EAM (force field) gives Mo2 Pt1 Ti1 (#131) a shear modulus (VRH average) of 78.58 GPa, an E_VRH of 209.6 GPa, a C11 of 348.4 GPa, a C12 of 124.1 GPa, a C13 of 137.1 GPa and a C33 of 405.7 GPa.
DFT-PBEsol predicts that zinc-blende GaP (F-43m) has a bulk modulus of 85 GPa. When it is measured, the bulk modulus is 88 GPa (zincblende).